Calculated properties

According to PBE0-D3(BJ)//ωB97X-D3(BJ), the gas-phase dissociative electron attachment e⁻ + IrF2Cl → IrF2 + Cl⁻ (remark: not checked against measurements) has a thermodynamic energy threshold E_thr at 0 K of -0.91 eV.